DFT results

Formula, Method, Remark, "Forward barrier E_a,fwd, referenced to the adsorbed reactant [eV]"
dissociation of adsorbed CH2NH2 into adsorbed CHNH2 and H on Ru(0001), r2SCAN+rVV10//rev-vdW-DF2, the same calculation in rev-vdW-DF2 missed its lab check, 0.31